Simulation summary

Q: What does BEEF-vdW give for an O-on-F substitution (next to 8 F, 1 La, 1 Na and 2 Sr) in NaSrLaF₆ (space group P3, No. 143) (16.7% O)?
A: The computed maximum bandgap in the neighbourhood of the Fermi energy is 3.514 eV and the computed HOMO-LUMO energy gap ΔEHL is 1.105 eV.

Q: What does HSE06 give for a neutral Co-on-In antisite defect (8-fold site) in CoAuIn₃ (space group P3m1, No. 156) (30-atom cell)?
A: The spin polarization near the Fermi level is -27.69 %, the net spin magnetisation per cell is 8.527 Bohr magnetons and the max. atomic spin moment ms is 1.998 Bohr magnetons.

Task: estimate the HSE06 result for a neutral S vacancy (site 5 of 7) in MgZn₇S₇Te (space group P1, No. 1) (32-atom cell, from the pure elements).
Answer: formation energy E_f 3.63 eV

Q: What does HSE06 give for the (010) surface of Sc3SiSe2 (space group C2/c) (5.7 Å film)?
A: The density of states within about 0.2 eV of the Fermi energy is 0.456 states/eV per atom.

Q: What does r²SCAN give for a Hf₅MnRh₄(110) slab (space group P4/mmm, No. 123) (9.0 Å film)?
A: The specific surface energy is 1.64 J/m2.

Q: What does PET-OMat-S (machine-learned potential) give for Nb substituting for Zn in zinc-blende ZnS (space group F-43m) (1 in 16)?
A: The substitution energy is 2.26 eV.

Q: What does LDA give for MnFe₃Co₂ (space group Cmmm, No. 65)?
A: The density of states within about 0.2 eV of the Fermi energy is 0.929 states/eV per atom, the spin polarization near the Fermi level is 33.70 % and the max. atomic spin moment ms is 2.504 Bohr magnetons.

Q: What does TM give for a Hg-on-Zn substitution in Zr₃Pt₂PdZn₃ (space group P31m, No. 157) (1 in 9)?
A: The density of states within about 0.4 eV of the Fermi energy is 0.635 states/eV per atom.

Task: estimate the r²SCAN+SOC result for a neutral As vacancy (site 2 of 2) in Sc8GeAs5 (space group I-4) (28-atom cell).
Answer: density of states within about 0.4 eV of the Fermi energy 0.942 states/eV per atom

Task: estimate the HSEsol result for the (100) surface of MgZnSe2 (space group Pmn21) (10.2 Å film).
Answer: computed smallest valence-to-conduction band gap at the same k-point 3.162 eV

Q: What does LDA give for a two-dimensional (2D) nanosheet of Ga₂SeS (space group Pm, No. 6) (2 layers)?
A: The E_vac − E_CBM is 4.09 eV.

Task: estimate the PBEsol result for a Ba₂CaFeO₆(110) slab (space group Fm3̄m, No. 225) (5.8 Å film).
Answer: ionization energy 4.46 eV

Task: estimate the PBEsol result for AuCu₃Sn₄ (space group P3̄m1, No. 164).
Answer: computed electronic band gap 0.00 eV

Task: estimate the HSE06 result for a K₂CdSnS₄(100) slab (space group C2, No. 5) (17.7 Å film).
Answer: ionization energy 6.38 eV

Q: What does r²SCAN give for a Cd-on-Ga substitution (site 1 of 3) in Y₂AuZn₃Ga₄ (space group C222, No. 21) (1 in 12)?
A: The substitution energy is 0.41 eV.

Task: estimate the PBEsol result for an AuGaSe₂(101) slab (space group I4̄2m, No. 121) (5.1 Å film).
Answer: ionization energy 5.75 eV

Q: What does PBEsol give for a neutral Pt vacancy in Pt₂AgGa₂ (space group P4/mbm, No. 127) (30-atom cell)?
A: The density of states within about 0.4 eV of the Fermi energy is 0.258 states/eV per atom.

Task: estimate the PBEsol+U result for an As-on-Sn substitution in cubic SnTe (1 in 16).
Answer: computed HOMO-LUMO energy gap ΔEHL 0.000 eV

Q: What does MS-PBEl give for a Bi-on-Sb substitution (site 3 of 3) in Al₈P₂As₃Sb₃ (space group Cm, No. 8) (1 in 6)?
A: The computed maximum bandgap in the neighbourhood of the Fermi energy is 1.002 eV and the computed HOMO-LUMO energy gap ΔEHL is 1.002 eV.

Task: estimate the MACE-MPA-0 (machine-learned potential) result for the (0001) surface of La2O3 (space group R-3c) (7.7 Å film).
Answer: specific surface energy 1.00 J/m2

Q: What does HSE06 give for a P-on-As substitution in InAl₃AsSb₃ (space group P1, No. 1) (1 in 4)?
A: The computed maximum bandgap in the neighbourhood of the Fermi energy is 0.963 eV and the computed HOMO-LUMO energy gap ΔEHL is 0.963 eV.

Q: What does BEEF-vdW give for a (010) film of Ir2MnTe6 (about 8 Å thick (on the ordered crystal's own axes), with Rh for the outermost Ir)?
A: The density of states within about 0.2 eV of the Fermi energy is 0.582 states/eV per atom, the spin polarization near the Fermi level is -0.33 % and the max. atomic spin moment ms is 3.227 Bohr magnetons.

Task: estimate the PBEsol+DMFT result for a neutral Ti-on-Sr antisite in SrTiF5 (space group C2/c) (28-atom cell).
Answer: largest local d moment surviving at long times in the paramagnet 1.972 Bohr magnetons and maximum short-time (τ = 0) d-shell moment 2.039 Bohr magnetons

Q: What does PBEsol give for K₂CdSbH (space group P2₁/m, No. 11)?
A: The E_form is -0.33 eV atom⁻¹.

Q: What does r²SCAN give for In substituting for Zn in Cu2ZnSiSe2Te2 (space group C2) (16.7% In)?
A: The cell length a is 12.76 Å, the length of lattice vector b is 5.821 Å, the unit-cell parameter c is 5.796 Å and the per-atom volume change ΔV/V0 is 1.699 %.

Task: estimate the MACE-MPA-0 (machine-learned potential) result for Pt substituting for Rh in RhNi3Al4 (space group P4/mmm) (1 in 4).
Answer: substitution energy 0.22 eV

Q: What does SevenNet-0 (machine-learned potential) give for MgIn₅O₈ (space group F4̄3m, No. 216)?
A: The G_VRH is 38.71 GPa, the E_VRH is 105.7 GPa, the C11 is 172.7 GPa, the C12 is 110.0 GPa, the C44 is 44.56 GPa and the highest Gamma-point phonon wavenumber of the calculated cell is 481.0 cm^-1.

Task: estimate the N12 result for Pd2Cd5In (space group P3m1).
Answer: computed electronic band gap 0.00 eV

Task: estimate the rVV10 result for a two-dimensional (2D) nanosheet of ScSiSe₃ (space group R3̄, No. 148) (4 layers).
Answer: energy of cleavage 0.37 J/m2

Q: What does PBEsol+SOC give for a Sc₂Fe₃Al(101̄0) slab (space group P6₃/mmc, No. 194) (4.3 Å film)?
A: The net magnetic moment μ is 0.85 Bohr magnetons per atom.

Q: What does PBEsol give for LaRu₂SiAs (space group I4mm, No. 107)?
A: The C33 is 185.0 GPa, the C44 is 84.65 GPa, the Poisson's ratio from the Hill-averaged bulk and shear moduli is 0.248, the longitudinal acoustic velocity (polycrystalline average) is 5.514 km/s, the transverse acoustic velocity vT in polycrystalline form is 3.191 km/s and the Debye temperature ΘD from the average sound velocity is 404.7 K.

Q: What does MS-B86bl give for the (10-10) surface of SrAu2AgZn2 (space group P-3m1) (15.4 Å film)?
A: The E_vac − EF is 3.96 eV.